* T-phase (P42/nmc) Hf0.5Zr0.5O2 (101) film with 5 layers of metal ions and vacuum on both sides, indexed with a = 3.6 Å, b = 3.6 Å, c = 5.2 Å, Hf and Zr on alternating planes, each surface with 4 added O in peroxide form per 45 Å²: r²SCAN+rVV10 (remark: not checked against measurements; it may have no barrier to the lower form; only metastable) magnitude of the in-plane relative cation–anion displacement in the middle of the slab 0.050 Å, unsigned cation–anion polar displacement along the film normal at mid-thickness 0.001 Å